We ran HSE06 on Mo6SnGe in Pm-3 (remark: doubtful: it includes the strain energy of another functional's geometry) and found that its E_form is -0.04 eV/atom.
When GaBiO₄ in Cmmm (strained +4.5% in shear between [100] and [001]) is calculated with HSE06, the calculated smallest direct gap is 1.106 eV, the total energy per atom referenced to zero strain is 4.983 meV atom⁻¹ and the τ is 3.053 GPa.
Measurements on NbN (ε, hexagonal, P63/mmc) find a formation enthalpy of -234 kJ/mol. When δ′-NbN in P6₃/mmc is calculated with HSE06 (remark: doubtful: it includes the strain energy of another functional's geometry), the E_form is -1.26 eV/atom.
We ran r²SCAN on Lu₂Sc₄TaO₁₂ in P1 and found that its atomic volume is 11.8 A^3/atom.